{"compound": "amorphous InGaZnO4 with a low mass density of 5.53 g cm⁻³", "system": "metal with a share of the trapped electrons at interstitial H (charge -1; with two electrons trapped on metals)", "method": "LAK ΔSCF on r2SCAN geometries", "remark": "not checked against measurements; a learned potential made the glass; some sites may ionize in a larger cell; most sites include a lasting rearrangement of the glass; most sites are probably less stable than at charge +1", "1σ spread of the Ga 2p core-level binding-energy shift over 7 sites where that atom is Ga [eV]": 0.40}
{"compound": "non-crystalline In-Ga oxide of metal composition In:Ga = 3:1", "system": "metal with a share of the trapped electrons at interstitial H (charge -1; with two electrons trapped on metals)", "method": "HSE06 ΔSCF on r2SCAN geometries", "remark": "not checked against measurements; a learned potential made the glass; some sites may ionize in a larger cell; some sites include a lasting rearrangement of the glass; most sites are probably less stable than at charge +1", "1σ spread of the Ga 2p core-level binding-energy shift over 4 sites where that atom is Ga [eV]": 0.28}